DFT results

tetragonal CoPt [P4/nmm, tetragonal]
functional: MEAM (force field)
lowest ω_opt(Γ) (< 0 if imaginary): 93.16 1/cm

orthorhombic V2WCr3 [Cmmm, orthorhombic]
functional: MACE-MPA-0 (machine-learned potential)
lowest ω_opt(Γ) (< 0 if imaginary): 149.0 1/cm

CsScS2 [P63/mmc]
functional: PET-OMAD-S (machine-learned potential)
lowest ω_opt(Γ) (< 0 if imaginary): 48.14 1/cm

orthorhombic Ni2CuAl4 [Amm2, orthorhombic]
functional: DFT (PBEsol)
lowest ω_opt(Γ) (< 0 if imaginary): 72.96 1/cm

tetragonal Y5Ag [P4/mmm, tetragonal]
functional: MACE-MPA-0 (machine-learned potential)
lowest ω_opt(Γ) (< 0 if imaginary): 53.57 1/cm

TiIrO4 [I41md]
functional: SevenNet-0 (machine-learned potential)
lowest ω_opt(Γ) (< 0 if imaginary): 104.3 1/cm

tetragonal Fe4Co3 [I4/mmm, tetragonal]
functional: MACE-MPA-0 (machine-learned potential)
lowest ω_opt(Γ) (< 0 if imaginary): 126.3 1/cm

orthorhombic CuGeNO [Pmc2_1, orthorhombic]
functional: DFT (PBEsol)
lowest ω_opt(Γ) (< 0 if imaginary): 87.69 1/cm

tetragonal ScZrTaO6 [P4_2nm, tetragonal]
functional: DFT (PBEsol)
lowest ω_opt(Γ) (< 0 if imaginary): 62.34 1/cm

monoclinic Ru2CuAl6 [C2/m, monoclinic]
functional: MACE-MPA-0 (machine-learned potential)
lowest ω_opt(Γ) (< 0 if imaginary): 89.77 1/cm

cubic TiVCoAl [F-43m, cubic]
functional: DFT (PBEsol)
lowest ω_opt(Γ) (< 0 if imaginary): 220.5 1/cm

orthorhombic Ca2Ir2Ni [Immm, orthorhombic]
functional: PET-OMat-S (machine-learned potential)
lowest ω_opt(Γ) (< 0 if imaginary): 92.17 1/cm

tetragonal Fe5Co3Pd2 [P4/mmm, tetragonal]
functional: DFT (PBEsol)
lowest ω_opt(Γ) (< 0 if imaginary): 70.07 1/cm

tetragonal Pd4NiIn5 [P4/mmm, tetragonal]
functional: PET-OMat-S (machine-learned potential)
lowest ω_opt(Γ) (< 0 if imaginary): 39.06 1/cm

cubic ZrAuGa [F-43m, cubic]
functional: PET-OMat-S (machine-learned potential)
lowest ω_opt(Γ) (< 0 if imaginary): 160.2 1/cm

tetragonal La2BiTe [I4_1/amd, tetragonal]
functional: optPBE-vdW
lowest ω_opt(Γ) (< 0 if imaginary): 44.37 1/cm

rhombohedral Pd2Ni2Zn3 [R-3m, rhombohedral]
functional: MACE-MPA-0 (machine-learned potential)
lowest ω_opt(Γ) (< 0 if imaginary): 77.17 1/cm

Ca3Ir2B [C2/c]
functional: MACE-MPA-0 (machine-learned potential)
lowest ω_opt(Γ) (< 0 if imaginary): 41.96 1/cm

Ag5Cu2 [I4/mmm]
functional: PET-MAD-S 1.6 (machine-learned potential)
lowest ω_opt(Γ) (< 0 if imaginary): 52.87 1/cm

WMoRu6 [P-3m1]
functional: DFT (PBEsol)
lowest ω_opt(Γ) (< 0 if imaginary): 98.59 1/cm

rhombohedral CoPt4 [R-3m, rhombohedral]
functional: PET-OMat-S (machine-learned potential)
lowest ω_opt(Γ) (< 0 if imaginary): 41.51 1/cm

orthorhombic W2MoCo3 [Pmm2, orthorhombic]
functional: DFT (PBEsol)
lowest ω_opt(Γ) (< 0 if imaginary): 65.85 1/cm

rhombohedral Ti2GaN [R3m, rhombohedral]
functional: DFT (PBEsol)
lowest ω_opt(Γ) (< 0 if imaginary): 121.2 1/cm

hexagonal Zr3RhCo2Ga3 [P-62m, hexagonal]
functional: DFT (PBEsol)
lowest ω_opt(Γ) (< 0 if imaginary): 114.0 1/cm

tetragonal MoCo2Ni [I-4m2, tetragonal]
functional: DFT (PBEsol)
lowest ω_opt(Γ) (< 0 if imaginary): 183.1 1/cm

tetragonal HfNi2B2 [I4/mmm, tetragonal]
functional: PET-OMat-S (machine-learned potential)
lowest ω_opt(Γ) (< 0 if imaginary): 155.6 1/cm

NiAu4Ag [P4/mmm]
functional: MACE-MPA-0 (machine-learned potential)
lowest ω_opt(Γ) (< 0 if imaginary): 42.21 1/cm

tetragonal Co4NiAl5 [P4/mmm, tetragonal]
functional: MEAM (force field)
lowest ω_opt(Γ) (< 0 if imaginary): 95.01 1/cm

monoclinic ZrTi3V2C6 [C2/m, monoclinic]
functional: DFT (PBEsol)
lowest ω_opt(Γ) (< 0 if imaginary): 175.5 1/cm

hexagonal Sr3PdSn3Bi2 [P-62m, hexagonal]
functional: DFT (PBEsol)
lowest ω_opt(Γ) (< 0 if imaginary): 35.27 1/cm

orthorhombic Sc5BiSe4 [Immm, orthorhombic]
functional: DFT (PBEsol)
lowest ω_opt(Γ) (< 0 if imaginary): 46.63 1/cm

VW2CN2 [P-6m2]
functional: MACE-MPA-0 (machine-learned potential)
lowest ω_opt(Γ) (< 0 if imaginary): 96.43 1/cm